DFT results

When an isolated neutral B–Ni atom pair (μ < 0 if Ni is δ−, lowest-energy electronic solution found) is calculated with scalar-relativistic r2SCAN, the permanent dipole moment (PDM) at R = 1.4 Å is 1.03 D.